| formula | symmetry | system | functional | remark | result |
|---|---|---|---|---|---|
| pseudomorphic V film on the bare TiN(100) surface | - | 1-ML overlayer | r2SCAN+rVV10 | - | work function 3.49 eV; nearest-neighbour distance between first-layer atoms and substrate N atoms 1.99 angstrom; Bader atomic charge averaged over the first layer 0.29 e; abs(ms) per atom in the topmost layer, Hirshfeld partitioning 2.26 μB; d-band center (εd) of the topmost layer relative to EF 0.70 eV |
| pristine W(110) | - | inhibitor layer of acetone (bound by acetone → C3H5O* + ½ H2), supercell area 1.48 nm², surface density 0.7 molecules per nm² | r2SCAN+rVV10 | - | work function 4.53 eV |
| single Ti atom on free-standing graphene with an O-doped divacancy (4 rim C atoms replaced by O) | - | initial adsorption site, periodic layer of 70 atoms per supercell | r2SCAN+rVV10 | - | Φ (atom side) 3.32 eV |
| single Al atom on freestanding monolayer 1H-TaS2 with a V_Ta defect | - | initial adsorption site, periodic layer of 47 atoms per supercell | rev-vdW-DF2 | - | Φ (atom side) 6.04 eV |
| an adlayer of MeCp on Si-terminated ZrSi2(021) (axes c < a < b) | - | 1.53 nm² cell | rev-vdW-DF2 | - | work function at a coverage of 2.6 per nm² 3.61 eV; average net Bader charge on each adsorbate at 2.6 nm^-2 -0.65 e; work function at a coverage of 3.3 per nm² 3.43 eV; average net Bader charge on each adsorbate at 3.3 nm^-2 -0.66 e; work function at a coverage of 3.9 per nm² 3.61 eV; average net Bader charge on each adsorbate at 3.9 nm^-2 -0.64 e |
| clean TiN(100) surface | - | full inhibitor layer of ethanol (bound by EtOH → C2H5O* + ½ H2), supercell area 1.78 nm², surface density 6.7 molecules per nm² | r2SCAN+rVV10 | - | work function 3.30 eV |
| Al3Sc | Pm-3m | free-standing 1.18 nm thick (111) film, 5 atomic layers, with 3.5 O atoms/nm² adsorbed in an ordered layer on the top face | RPBE on rescaled r2SCAN geometries | this method missed its lab check on elements' work functions | work function Φ averaged over both faces 4.14 eV |
| MoSi2 | I4/mmm, #139 | freestanding 0.59-nm-thick (101)-oriented thin film, slab of 6 atomic layers cleaved to leave Si 0.99 Å above the underlying Mo plane on each face, upper face carrying an ordered array of 7.4 H adatoms per nm² | r²SCAN | this method missed its lab check on elements' work functions | work function Φ averaged over both faces 4.74 eV |
| Nb | Im-3m, #229 | free-standing wire, 0.65 nm across and running along [100],, periodic cell containing 6 atoms | PBEsol on rescaled r2SCAN geometries | this method missed its lab check on elements' work functions | work function 3.57 eV |
| Ir | Fm-3m, #225 | freestanding 1.73-nm-thick (100)-oriented thin film, number of atomic layers N = 9 | PBEsol on rescaled r2SCAN geometries | this method missed its lab check on elements' work functions | work function 5.70 eV |
| Ru | P6_3/mmc, #194 | freestanding 1.71-nm-thick (0001)-oriented thin film, 8 atomic planes, ordered array of 7.9 O adatoms per nm² on the upper surface | r²SCAN | this method missed its lab check on elements' work functions | work function Φ averaged over both faces 5.39 eV |
| P adatom layer on IrAl(110) terminated by both Al and Ir atoms | - | cell cross-section 1.02 nm^2 | rev-vdW-DF2 | - | work function at a coverage of 1.0 per nm² 5.16 eV; average net Bader charge on each adsorbate at 1.0 nm^-2 -0.07 e; work function at a coverage of 3.9 per nm² 5.32 eV; average net Bader charge on each adsorbate at 3.9 nm^-2 -0.28 e; work function at a coverage of 5.9 per nm² 5.33 eV; average net Bader charge on each adsorbate at 5.9 nm^-2 -0.25 e |